First-principles data

Formula; Case; Method; Remark; Overall reaction energy, separated reactants to separated products [eV]
Ru (0001), bare; "reaction [I]* + HfCl4 → Cl* + [I]HfCl3 at a full inhibitor layer of iodoethane (bound by EtI → C2H4* + I* + ½ H2; 2.5 per nm²), cell footprint 1.57 nm²"; r2SCAN+rVV10; not checked against measurements; 1.44